AlInB4N3P3 (Cm, No. 8) by PET-OMat-S (machine-learned potential) (remark: doubtful: the cell and its end members may not have kept one structure) → mixing energy relative to Al2B4N3P3 and In2B4N3P3 in the Cm structure 47.40 meV per atom